Computed values

compound & space group & functional & result \\
\hline
RuNb5Ta4 & P4/mmm, #123 & r²SCAN & absorption of a small sphere in water (400 to 700 nm) 14 μm²/μm³; absorption of a small sphere in water (700 to 1350 nm) 3.9 μm²/μm³ \\
ZrAl2Si & Cmcm & r²SCAN & mean interband ε2 from 800 to 2500 nm 32 \\
Np2ScNa3S6 & C2/m, #12 & r²SCAN & magnetisation 0.34 T \\
Al2Fe9La & P4/mbm, #127 & r²SCAN & magnetic moment 0.00 μB per atom \\